Calculations on Ta<sub>3</sub>Ni (Pm-3n) with LDA yield a cell volume per atom of 15.7 A^3/atom. Calculations on Bi1 Fr1 N2 (Fd-3m, no. 227) with LDA+SOC yield a cell volume per atom of 26.4 A^3/atom. Calculations on In<sub>2</sub>SeS (P3m1) with BEEF-vdW yield a cell volume per atom of 31.1 A^3/atom. With GFN1-xTB (tight binding), we obtain for Si2CGe (P-4m2) (at 10 GPa) a cell volume per atom of 15.2 A^3/atom. With r2SCAN+SOC, we obtain for In<sub>2</sub>Al<sub>2</sub>P<sub>3</sub>Sb (R3m) (-1% biaxial strain in the (11-20) plane) a cell volume per atom of 24.9 A^3/atom. With GGA-PBEsol, we obtain for MgZnSiS4 (Imma) a cell volume per atom of 18.0 A^3/atom. Calculations on Ti3GaB (Pm-3m) with optB88-vdW yield a cell volume per atom of 15.3 A^3/atom. With r2SCAN+SOC, we obtain for BaPt<sub>2</sub>As (I-42d) (-2% uniaxial strain along [110]) a cell volume per atom of 27.4 A^3/atom. With MS-B86bl, we obtain for HfMnAu<sub>4</sub> (P4/mmm) (at 16 GPa) a cell volume per atom of 15.9 A^3/atom. Calculations on MnCoPtAl (F-43m) with r²SCAN yield a cell volume per atom of 13.2 A^3/atom. Calculations on Ge<sub>3</sub>P<sub>4</sub> (P31c) with PET-MAD-S 1.6 (machine-learned potential) yield a cell volume per atom of 22.3 A^3/atom. With r²SCAN, we obtain for Hf<sub>2</sub>CS (R-3m) a cell volume per atom of 15.1 A^3/atom.